Simulation summary

NaPbMnBr5 (space group C2/c, #15) / r²SCAN+U+rVV10 shifted to the HSE06 gap / refractive index n (λ → ∞): 1.92 / ε_∞: 3.67 / 589 nm refractive index: 1.98 / birefringence in the long-wavelength limit: 0.020 / birefringence Δn at 589 nm: 0.022 / ν_d: 18
NaCa2SbCl8 (space group P2/m, #10) / r²SCAN+rVV10 shifted to the HSE06 gap / refractive index n (λ → ∞): 1.86 / ε_∞: 3.47 / 589 nm refractive index: 1.93 / birefringence in the long-wavelength limit: 0.027 / birefringence Δn at 589 nm: 0.026 / ν_d: 18
Ni2(SeO3)(SeO4) (space group Cm, #8) / r²SCAN+U+rVV10 shifted to the HSE06 gap / refractive index n (λ → ∞): 1.76 / ε_∞: 3.08 / 589 nm refractive index: 1.79 / birefringence in the long-wavelength limit: 0.094 / birefringence Δn at 589 nm: 0.102 / ν_d: 34
Cs3SrMn2Br9 (space group P-3m1) / r²SCAN+U+rVV10 shifted to the HSE06 gap / refractive index n (λ → ∞): 1.81 / ε_∞: 3.28 / 589 nm refractive index: 1.85 / birefringence in the long-wavelength limit: 0.000 / birefringence Δn at 589 nm: 0.000 / ν_d: 30
C6H8N2O2 (space group P-1, #2) / r²SCAN+rVV10 shifted to the HSE06 gap / refractive index n (λ → ∞): 1.73 / ε_∞: 3.00 / 589 nm refractive index: 1.77 / birefringence in the long-wavelength limit: 0.424 / birefringence Δn at 589 nm: 0.478 / ν_d: 26
Na2LuF6 (space group P1, #1) / r²SCAN shifted to the HSE06 gap / refractive index n (λ → ∞): 1.73 / ε_∞: 3.01 / 589 nm refractive index: 2.02 / birefringence in the long-wavelength limit: 0.685 / birefringence Δn at 589 nm: 1.249 / direct absorption onset at α = 1 μm⁻¹: 2.46 eV
CsKPb2Cl6 (space group R3, #146) / r²SCAN+rVV10 shifted to the HSE06 gap / refractive index n (λ → ∞): 1.88 / ε_∞: 3.52 / 589 nm refractive index: 1.95 / birefringence in the long-wavelength limit: 0.023 / birefringence Δn at 589 nm: 0.025 / ν_d: 16
CaMn3(CO3)4 (space group R32) / r²SCAN+U shifted to the HSE06 gap / refractive index n (λ → ∞): 1.71 / ε_∞: 2.92 / 589 nm refractive index: 1.73 / birefringence in the long-wavelength limit: 0.189 / birefringence Δn at 589 nm: 0.202 / ν_d: 49
Ti2Ni2AlSb (space group I-42d, #122) / r²SCAN shifted to the HSE06 gap / refractive index n (λ → ∞): 4.66 / ε_∞: 21.7 / 589 nm refractive index: 4.56 / birefringence in the long-wavelength limit: 0.019 / birefringence Δn at 589 nm: 0.736 / direct absorption onset at α = 1 μm⁻¹: 0.96 eV
MgZrRhIn (space group F-43m, #216) / r²SCAN shifted to the HSE06 gap / refractive index n (λ → ∞): 4.51 / ε_∞: 20.3 / 589 nm refractive index: 5.84 / direct absorption onset at α = 1 μm⁻¹: 1.57 eV / computed absorption onset relative to the band gap: 0.85 eV / direct absorption onset at α = 10 μm⁻¹: 1.63 eV
RbK2OF (space group P2_1/m, #11) / r²SCAN shifted to the HSE06 gap / refractive index n (λ → ∞): 1.60 / ε_∞: 2.55 / 589 nm refractive index: 1.65 / birefringence in the long-wavelength limit: 0.054 / birefringence Δn at 589 nm: 0.075 / direct absorption onset at α = 1 μm⁻¹: 2.94 eV
C11H17N5O (space group P-1) / r²SCAN+rVV10 shifted to the HSE06 gap / refractive index n (λ → ∞): 1.64 / ε_∞: 2.70 / 589 nm refractive index: 1.66 / birefringence in the long-wavelength limit: 0.098 / birefringence Δn at 589 nm: 0.104 / ν_d: 56
MgRhF6 (space group P312, #149) / r²SCAN shifted to the HSE06 gap / refractive index n (λ → ∞): 1.72 / ε_∞: 2.96 / 589 nm refractive index: 1.82 / birefringence in the long-wavelength limit: 0.037 / birefringence Δn at 589 nm: 0.006 / direct absorption onset at α = 1 μm⁻¹: 2.29 eV
Rb4UBr7 (space group C2/m) / r²SCAN+U shifted to the HSE06 gap / refractive index n (λ → ∞): 1.65 / ε_∞: 2.72 / 589 nm refractive index: 1.70 / birefringence in the long-wavelength limit: 0.026 / birefringence Δn at 589 nm: 0.059 / direct absorption onset at α = 1 μm⁻¹: 2.66 eV
Ag5AsSe4 (space group P1) / r²SCAN+rVV10 shifted to the HSE06 gap / refractive index n (λ → ∞): 3.14 / ε_∞: 9.85 / 589 nm refractive index: 4.04 / birefringence in the long-wavelength limit: 0.223 / birefringence Δn at 589 nm: 0.483 / direct absorption onset at α = 1 μm⁻¹: 1.97 eV
LiAcOsH6 (space group P-6m2) / r²SCAN shifted to the HSE06 gap / refractive index n (λ → ∞): 2.49 / ε_∞: 6.21 / 589 nm refractive index: 2.65 / birefringence in the long-wavelength limit: 0.158 / birefringence Δn at 589 nm: 0.099 / direct absorption onset at α = 1 μm⁻¹: 1.51 eV